{"formula": "orthorhombic NaO3", "sg": "Imm2", "case": "(010) surface plane, film thickness 13.5 Å", "xc": "LDA", "mean density of states in a window of roughly ±0.2 eV centred on E_F [states/eV per atom]": 0.343}